Simulation summary

1. a-InGaO (In:Ga = 1:2), O atom (bonded to 1 In and 2 Ga at 1.87 to 2.17 Å), melt-quench model no. 8, without defects: r2SCAN with semicore states (remark: such values missed their lab check; a learned potential made the glass) C_Q (e²qQ/h) of ¹⁷O 3.66 MHz